PbAl$_3$Zn$_2$Ba$_5$ [P-6m2] / DFT (r2SCAN) / computed band-gap energy 0.00 eV
PbBrCl$_3$ [P-1] / hybrid DFT (HSE06) / computed band-gap energy 3.16 eV